orthorhombic CaBi2S4 (#63) / r²SCAN+rVV10 / electron band mass 0.30 m₀
ZnAl2S4 (Fd-3m) / r2SCAN / electron band mass 0.44 m₀
CsAgLaCl5 (C2/c) / r²SCAN+rVV10 / electron band mass 16.00 m₀
BaCuIO6 (P312) / r2SCAN / electron band mass 10.00 m₀
cubic Mn3B7O13Cl / r²SCAN+U / electron band mass 1.40 m₀
monoclinic Ba2AlSiP (#11) / r²SCAN+rVV10 / electron band mass 0.49 m₀
monoclinic FrAsH (#12) / r²SCAN+rVV10 / electron band mass 0.34 m₀
tetragonal Hf2Ni2GaSb (#122) / r2SCAN / electron band mass 0.61 m₀
orthorhombic NpO(PO4) (#62) / r2SCAN / electron band mass 5.20 m₀
AgF (P63/mmc) / r2SCAN / electron band mass 0.44 m₀
rhombohedral Mg2P2Se6 (#148) / r²SCAN+rVV10 / electron band mass 0.66 m₀
monoclinic Tl2Cr2TeSe6 (#12) / r²SCAN+rVV10 / electron band mass 0.46 m₀
C28H26N2Te2 (P-1) / r²SCAN+rVV10 / electron band mass 2.90 m₀
Tl2MnSnTe4 (I-42m) / r²SCAN+rVV10 / electron band mass 0.30 m₀
Cd(BF4)2 (C2/c) / r2SCAN / electron band mass 0.85 m₀
cubic Cs2TlLuF6 (#225) / r2SCAN / electron band mass 0.88 m₀
triclinic C12H10N4O3 (#2) / r²SCAN+rVV10 / electron band mass 4.10 m₀
AgNbWO6 (P-31c) / r2SCAN / electron band mass 2.20 m₀
rhombohedral CrF3 (#167) / r²SCAN+U / electron band mass 1.80 m₀
tetragonal CsIn4Br5 (#139) / r²SCAN+rVV10 / electron band mass 0.51 m₀
triclinic TbPSe4 (#2) / r²SCAN+rVV10 / electron band mass 0.77 m₀
CsAgInF6 (Imma) / r2SCAN / electron band mass 2.60 m₀
triclinic Mg3Fe4V6O24 (#2) / r²SCAN+U / electron band mass 28.00 m₀
rhombohedral K5CuP2 (#166) / r²SCAN+rVV10 / electron band mass 0.29 m₀